Compound & Symmetry & System & Method & Remark & Substitution energy [eV] \\
\hline
HfSe$_{3}$ & No. 11 & selenium-site rhodium (site 1 of 3), 1 of 24 replaced & HSE06+D3(BJ) & doubtful: it includes the strain energy of another functional's geometry & 1.95 \\
YScPt & No. 157 & yttrium-site zirconium, 1 of 9 replaced & OFR2 & doubtful: it includes the strain energy of another functional's geometry & 0.51 \\